Task: estimate the PET-OMAD-S (machine-learned potential) result for Pd<sub>5</sub>AuCu<sub>2</sub> in I4/mmm.
Answer: formation energy from the elements -0.07 eV/atom

Task: estimate the r2SCAN result for Zr<sub>8</sub>In<sub>4</sub>AlGa<sub>3</sub> in I4/mmm.
Answer: density of electronic states g(E) within roughly 0.4 eV on either side of the Fermi level 0.556 states/eV per atom and formation energy referenced to the P4/mmm phases of Zr<sub>2</sub>InAl and Zr<sub>2</sub>InGa 1.682 meV/atom

Q: What does LDA give for a (0 0 1)-oriented wolframite-type MgMoO<sub>4</sub> surface (7.3 Å slab)?
A: The EA is 4.96 eV.

Task: estimate the PET-MAD-S 1.6 (machine-learned potential) result for CsRbAuP in Ama2.
Answer: mean atomic volume 33.3 Å³/atom

Task: estimate the PBEsol result for a (110) film of RuIr8 (about 12 Å thick ({100} on the underlying cubic axes), with Co for the outermost Ir) (remark: doubtful).
Answer: net magnetic moment μ 0.58 μB per atom

Q: What does optB86b-vdW give for a (1 0 1)-oriented CaFeC surface in P4/nmm (12.6 Å slab) (remark: doubtful: it includes the strain energy of another functional's geometry)?
A: The E<sub>surf</sub> is 1.54 J/m^2.

Q: What does LDA give for a (1 1 0)-oriented MgAgBi surface in F-43m (16.4 Å slab) (remark: doubtful: it includes the strain energy of another functional's geometry)?
A: The E<sub>surf</sub> is 0.69 J/m^2.

Q: What does LDA give for a (0 1 0)-oriented CaMnF<sub>6</sub> surface in C2/m (14.3 Å slab) (remark: doubtful: it includes the strain energy of another functional's geometry)?
A: The E<sub>surf</sub> is 0.68 J/m^2.

Task: estimate the HSE06 result for a Ge atom occupying an O lattice site in LN-type ZnSnO<sub>3</sub> (1 out of 24).
Answer: lattice parameter a 5.373 angstrom, c 14.22 angstrom and atomic volume change ΔΩ/Ω<sub>0</sub> 5.431 %

Task: estimate the TM result for a (0 0 1)-oriented Pt<sub>5</sub>P<sub>2</sub> surface in C2/c (11.0 Å slab).
Answer: density of electronic states g(E) within roughly 0.2 eV on either side of the Fermi level 0.479 states/eV per atom

Task: estimate the r2SCAN result for MgGePAs in I212121.
Answer: hole effective mass m<sub>h</sub>* harmonically averaged over directions 0.258 m_0

Q: What does r2SCAN give for the (001) surface of BaCa2Sn in Cmcm (9.0 Å film)?
A: The vacuum work function is 2.41 eV.